PET-MAD-S 1.6 (machine-learned potential) run on ordered Ga0.5Al0.5Sb0.875As0.125 (space group R3m, rhombohedral) finished: shear modulus (Hill average) = 28.68 GPa, Young's modulus (Hill average) = 72.72 GPa, elastic constant C11 = 96.08 GPa, elastic constant C12 = 33.10 GPa, elastic constant C13 = 27.16 GPa, elastic constant C33 = 102.5 GPa
DFT-PBEsol run on CoCuAl2 (space group P4/mmm), (110) surface, 6.0 Å film finished: density of states within about 0.2 eV of the Fermi level = 0.570 states/eV per atom, spin polarisation near the Fermi level = -7.08 %, largest spin moment on one atom = 0.193 μB
DFT-PBEsol run on GeNiRuSi(001) (space group P21, monoclinic), 4.6 Å thick film finished: work function = 4.50 eV
DFT-PBEsol run on AgZr2(001) (space group I4/mmm, tetragonal), 11.9 Å thick film finished: mean distance to the nearest neighbour = 2.961 Å, distance between the film's outermost nuclei = 9.680 Å, shortest distance between two atoms = 2.954 Å
PET-OMat-S (machine-learned potential) run on Pd3Ni3Ge2Si (space group Pm) finished: volume = 13.6 Å³ per atom
DFT-PBEsol run on BaSrTi2O6 (space group Cm), neutral O vacancy (site 3 of 4), 30-atom cell, from the pure elements (remark: doubtful: it includes the strain energy of another functional's geometry) finished: defect formation energy = 5.43 eV
PBE+D3(BJ) run on ordered SnS0.8Se1.2 (space group P-3m1, trigonal) finished: lattice constant a = 3.772 Å, lattice constant c = 29.64 Å
DFT-PBEsol run on CaMnSi (space group P4/nmm, tetragonal), aluminum substitutional on silicon (Al(Si)), Al doping level: 12.5% finished: lattice constant a = 3.930 Å, lattice constant c = 7.544 Å, mean distance from the doped site to its 4 nearest neighbours = 2.469 Å, change in volume per atom = 1.431 %
WC run on GePdPtSi(100) (space group Pmn21, orthorhombic), 3.6 Å thick film finished: work function = 4.84 eV
DFT (LDA) run on LiNbS3 (space group R-3) (remark: doubtful: it includes the strain energy of another functional's geometry) finished: energy of formation = -1.19 eV per atom
PBE+D3 run on CdO (space group Fm-3m, cubic), chlorine substitutional on oxygen (Cl(O)), sublattice concentration 1/16 (remark: doubtful) finished: substitution energy = 1.51 eV
DFT-PBEsol run on alpha-BeO4S, neutral interstitial fluorine (F(i)), 30-atom supercell, referenced to the pure elements finished: defect formation energy = 1.01 eV
r2SCAN+SOC run on Al2CuIr(110) (space group Cmme, orthorhombic), 6.5 Å thick film finished: work function = 4.81 eV
rev-vdW-DF2 run on MoSn2S6 (space group C2/m), sheet, 2 layers finished: net moment = 0.00 μB per atom
DFT-PBEsol run on CoNiB2 (space group Pmn21), (100) surface, 5.9 Å film finished: surface energy = 3.17 J/m²
DFT-PBEsol run on C4Ti2WZr(11-20) (space group R-3m, rhombohedral), 4.7 Å thick film finished: surface energy = 3.55 J/m²
PBE+D3(BJ) run on willemite-II N4Si3, neutral nitrogen vacancy (V(N)), in the nitrogen-rich limit, using a cell of 28 atoms (remark: doubtful: it includes the strain energy of another functional's geometry) finished: defect formation energy = 5.59 eV
DFT-PBE run on TiO2, (110) film, about 8 Å thick, with Se for the outermost O finished: density of states within about 0.2 eV of the Fermi level = 0.587 states/eV per atom, spin polarisation near the Fermi level = 59.96 %, largest spin moment on one atom = 0.450 μB
SevenNet-0+D3(BJ) (machine-learned potential) run on CaF2 (space group Fm-3m), neutral H interstitial, 24-atom cell, Ca-rich finished: defect formation energy = 2.34 eV
PBE0@PBE run on Ge2N2O(010) (space group Cmc21, orthorhombic), 5.8 Å thick film finished: electron affinity = 4.14 eV
DFT (LDA) run on C14 Laves phase Fe2Ti (space group P63/mmc, hexagonal) finished: theoretical band gap = 0.00 eV
PET-OMat-S (machine-learned potential) run on Al3AsP2 (space group Imm2, orthorhombic), cadmium substitutional on aluminum (Cd(Al)) (next to 2 As and 2 P), sublattice concentration 1/15 finished: substitution energy = 1.54 eV
DFT-r2SCAN run on face-centered cubic Ba finished: density of states within about 0.2 eV of the Fermi level = 1.456 states/eV per atom, mean Fermi velocity = 2.243 10⁵ m/s
DFT-r2SCAN run on Mn2Sb (space group P4/nmm) (remark: not the ground state) finished: net moment = 2.19 μB per atom [measured: saturation moment per atom = 0.627 μB (0 K, absolute saturation)]